When Hf4GaC3 (P6_3/mmc) is calculated with MACE-MPA-0 (machine-learned potential), the elastic constant C44 is 120.3 GPa, the Poisson's ratio (Hill average) is 0.220, the longitudinal speed of sound in a polycrystal is 5.385 km/s, the transverse speed of sound in a polycrystal is 3.228 km/s and the elastic Debye temperature is 436.7 K.
When Mg4PdAg2 (R-3m) is calculated with PET-OMat-S (machine-learned potential), the elastic constant C44 is 23.75 GPa, the Poisson's ratio (Hill average) is 0.320, the longitudinal speed of sound in a polycrystal is 4.159 km/s, the transverse speed of sound in a polycrystal is 2.141 km/s and the elastic Debye temperature is 264.6 K.
When RbNa2AgO2 (I4/mmm) (same cell size and shape as CsNa2AgO2) is calculated with MACE-MPA-0 (machine-learned potential), the elastic constant C44 is 2.77 GPa and the Poisson's ratio (Hill average) is 0.371.
When Fe3PtNi12 (P4/mmm) is calculated with EAM (force field), the elastic constant C44 is 116.6 GPa, the Poisson's ratio (Hill average) is 0.319, the longitudinal speed of sound in a polycrystal is 5.172 km/s, the transverse speed of sound in a polycrystal is 2.666 km/s and the elastic Debye temperature is 397.8 K.
When MnCoGe (P-62m) is calculated with PET-OMat-S (machine-learned potential), the elastic constant C44 is 72.03 GPa, the Poisson's ratio (Hill average) is 0.315, the longitudinal speed of sound in a polycrystal is 5.334 km/s, the transverse speed of sound in a polycrystal is 2.772 km/s and the elastic Debye temperature is 392.5 K.
When Hg3ZnSTe3 (R3m) is calculated with PET-OMat-S (machine-learned potential), the elastic constant C44 is 10.52 GPa, the Poisson's ratio (Hill average) is 0.333, the longitudinal speed of sound in a polycrystal is 2.854 km/s, the transverse speed of sound in a polycrystal is 1.429 km/s and the elastic Debye temperature is 149.8 K.
When Sr2Ag2CuO2Se2 (I4/mmm) is calculated with MACE-MPA-0 (machine-learned potential), the elastic constant C44 is 27.43 GPa, the Poisson's ratio (Hill average) is 0.277, the longitudinal speed of sound in a polycrystal is 3.993 km/s, the transverse speed of sound in a polycrystal is 2.218 km/s and the elastic Debye temperature is 277.5 K.
We ran DFT-r2SCAN on BaLa2Co (R-3m) and found that its elastic constant C44 is 2.25 GPa.